Simulation summary

[r2SCAN meta-GGA] Ag6Cu44KCs2 in P-3: net magnetization = 0.0 μB/atom
[r²SCAN+rVV10] potassium metavanadate in P4mm: net magnetization = 0.0 μB/atom
[r²SCAN+rVV10] AlY3C3 in P6_3/m: net magnetization = 0.0 μB/atom
[r2SCAN meta-GGA] V3Cr2Sc3Co4O16 in P2: net magnetization = 0.0 μB/atom
[r²SCAN+U] MnPb2O4 in P4_2/mbc: net magnetization = 0.0 μB/atom
[r2SCAN meta-GGA] Sn2Si5O12 in I-42m: net magnetization = 0.0 μB/atom
[r²SCAN+rVV10] Ag3LiSe2 in Pn-3m: net magnetization = 0.0 μB/atom
[r2SCAN meta-GGA] Ti2ON2 in P1: net magnetization = 0.0 μB/atom
[r2SCAN meta-GGA] Ni8RuPt7 in P4/mmm: net magnetization = 0.7 μB/atom
[r2SCAN meta-GGA] ZnIr2Mg2 in Immm (remark: the magnetic order is undecided): net magnetization = 0.0 μB/atom
[r2SCAN meta-GGA] Ta35MnN18 in Cm (remark: the magnetic order is undecided): net magnetization = 0.1 μB/atom
[r2SCAN meta-GGA] CsC6 in P6_3/mmc: net magnetization = 0.0 μB/atom
[DFT (PBEsol)] Ti3Zr4Ge2C6 in P6_3/mmc: net magnetization = 0.0 μB/atom
[HSE06+D3] NaMg2BiTe in Pnma: net magnetization = 0.0 μB/atom
[r²SCAN+rVV10] Rb6SbTe5O11F7 in P-1: net magnetization = 0.0 μB/atom
[r²SCAN+U] HfMgLa2O6 in R-3: net magnetization = 0.0 μB/atom
[r2SCAN meta-GGA] Hf3CsN4 in P-6m2 (remark: the magnetic order is undecided): net magnetization = 0.1 μB/atom
[r2SCAN meta-GGA] Co2Fe3As4 in P4_2/m: net magnetization = 1.1 μB/atom
[r²SCAN+rVV10] uranyl sulfate in C2/c: net magnetization = 0.0 μB/atom
[DFT (PBEsol)] Re4WC3 in P-6m2: net magnetization = 0.0 μB/atom
[r²SCAN+rVV10] GaZn2AgSe4 in I-42m: net magnetization = 0.0 μB/atom
[r2SCAN meta-GGA] SnCdK2O4 in I-4: net magnetization = 0.0 μB/atom
[r2SCAN meta-GGA] Ga2IrBa6 in P-62m: net magnetization = 0.0 μB/atom
[r2SCAN meta-GGA] TaLi5O5 in C2/m: net magnetization = 0.0 μB/atom